{"compound": "stannite Ag2CdSnS4", "method": "DFT (LDA)", "volume [Å³ per atom]": 23}
{"compound": "HgGeS", "space_group": "No. 156", "system": "+2.4% (0001) biaxial strain", "method": "DFT (LDA)", "remark": "doubtful: it relaxed to a cell whose proportions differ from the given one's by over 8%", "volume [Å³ per atom]": 22}
{"compound": "V3Cr", "space_group": "No. 123", "method": "WC", "volume [Å³ per atom]": 12}
{"compound": "Sr4GeTeI2", "space_group": "No. 10", "system": "-1.5% [100] uniaxial strain", "method": "rev-vdW-DF2", "volume [Å³ per atom]": 38}